Computed values

formula, symmetry, case, functional, VBM depth below vacuum [eV]
CoP₂ (010), No. 14, "outermost layer P, subsurface Co, from the bulk band edges", HSE06 hybrid DFT, 5.91
HgCd₂SeS₂ (110), No. 36, "outermost layer HgCdSeS, subsurface Cd₂S₂, from the bulk band edges", HSE06 hybrid DFT, 6.29